First-principles data

At the PBEsol level, Au incorporated on the Cu sublattice in Sc4AgCu in No. 123 (1 of 4 replaced) shows a substitution energy of -1.2 eV. According to v2-sregTM, a neutral Sc vacancy (3-fold site) in Sc3N2 in No. 164 (supercell of 35 atoms) has a density of states within about 0.4 eV of the Fermi level of 0.392 states/eV per atom. At the LDA level, Cl incorporated on the Se sublattice (5-fold site) in RbSnSe2S in No. 2 (1 of 12 replaced) shows a calculated widest gap near the Fermi level of 0.982 eV and a calculated gap between filled and empty levels of 0.000 eV. At the HSE06 level, SnMoO4 in No. 109 (remark: not the ground state) shows a largest spin moment on one atom of 1.306 μB. At the AM05 level, the (010) face of Rb2TiBr4I2 in No. 12 (d_slab = 11.2 Å) shows an electron affinity of 4.5 eV. At the PBEsol level, the (010) face of NaAlSe2 in No. 15 (d_slab = 8.8 Å) shows an electron affinity of 3.1 eV. According to HISS, the (110) surface of NaO3 in Imm2 (13.4 Å film) (remark: doubtful: it includes the strain energy of another functional's geometry) has a surface energy of 0.0 J/m2. According to r2SCAN, C substituting for N (next to 1 Mo and 5 Nb) in Nb3MoN4 in Amm2 (12.5% C) has a density of states within about 0.4 eV of the Fermi level of 0.135 states/eV per atom.